Computed values

DFT-PBE run on Ba2TiO4 in No. 139, neutral interstitial H atom, 35-atom simulation cell finished: M_tot per cell = 1 μ_B, max. atomic spin moment m_s = 0.243 μ_B
WC run on wurtzite AlN, neutral interstitial H atom, 48-atom simulation cell finished: M_tot per cell = 1 μ_B, max. atomic spin moment m_s = 0.184 μ_B
PBE+D3(BJ) run on ZrSn3Se8 in No. 164, Se-site I (next to 3 Sn), 6.25% I-doped (remark: doubtful) finished: M_tot per cell = 0.258 μ_B, max. atomic spin moment m_s = 0.044 μ_B
TPSS run on alpha-HfNBr, neutral Hf-site vacancy, 24-atom simulation cell (remark: doubtful: the moment doesn't fit the electron count, so bands are partly filled on this k-mesh) finished: M_tot per cell = 3.742 μ_B, max. atomic spin moment m_s = 0.415 μ_B
DFT (LDA) run on BN in No. 187, neutral N self-interstitial, 36-atom simulation cell finished: M_tot per cell = 0.998 μ_B, max. atomic spin moment m_s = 0.195 μ_B
r2SCAN+rVV10 run on fergusonite YNbO4 in No. 15, O-site N (4-fold site), 12.5% N-doped finished: M_tot per cell = 1 μ_B, max. atomic spin moment m_s = 0.538 μ_B
PBE+D3(BJ) run on ordered Hf0.75Zr0.25Se2 in No. 10, neutral Hf-site vacancy (site 3 of 3), 24-atom simulation cell (remark: doubtful: the moment doesn't fit the electron count, so bands are partly filled on this k-mesh) finished: M_tot per cell = 1.165 μ_B, max. atomic spin moment m_s = 0.117 μ_B
RPBE run on lucabindiite (KAs4O6Cl), As-site Si, 1 in every 12 substituted finished: M_tot per cell = 1 μ_B, max. atomic spin moment m_s = 0.643 μ_B
RPBE run on GaAl3O6 in Cm, neutral Al vacancy (site 1 of 3), 30-atom cell finished: M_tot per cell = 3 μ_B, max. atomic spin moment m_s = 0.639 μ_B
DFT-PBEsol run on sulvanite-type Cu3TaS4 in P-43m, Cl substituting for S, 12.5% Cl (remark: doubtful: the moment doesn't fit the electron count, so bands are partly filled on this k-mesh) finished: M_tot per cell = 0.724 μ_B, max. atomic spin moment m_s = 0.263 μ_B
DFT-PBEsol run on CdZnSnO4 in No. 51, neutral Zn-site vacancy, 28-atom simulation cell finished: M_tot per cell = 1.935 μ_B, max. atomic spin moment m_s = 0.416 μ_B
DFT (LDA) run on wurtzite ZnS in No. 186, S-site Br, -0.5% equibiaxial strain parallel to (0001), Br doping level 25% (remark: doubtful) finished: M_tot per cell = 0.002 μ_B, max. atomic spin moment m_s = 0.000 μ_B